Nb2AsP in P1, no. 1, point defect Ti(Nb) (site 1 of 4), 1/12 substitution
functional: SevenNet-l3i5 (machine-learned potential)
substitutional energy: -0.37 eV

La3FeAu in C2/m
functional: MACE-MPA-0 (machine-learned potential)
bulk elastic modulus: 19 GPa

Nb3Cu in P4/nmm, no. 129, neutral point defect O(i), Cu-rich case, periodic cell with 32 atoms
functional: GGA-PBEsol
E_form: -2.84 eV

Ru3Ga2Al, (010) film, about 13 Å thick ({110} on the underlying cubic axes), with Si for the outermost Ga
functional: vdW-DF3-opt1
work function Φ: 5.00 eV